Calculated properties

Te<sub>2</sub>SeO<sub>7</sub> (P-1)
functional: G0W0@r²SCAN (with r²SCAN's spin-orbit coupling added)
minimum vertical band gap from one-shot GW with spin-orbit coupling: 5.15 eV
theoretical difference between the direct and fundamental band gaps (G0W0+SOC): 0.02 eV

AgBaO<sub>3</sub> (Pm-3m)
functional: DFT-r2SCAN
decomposition energy (negative if stable): 168 meV/atom
N(E<sub>F</sub>): 0.60 per eV per atom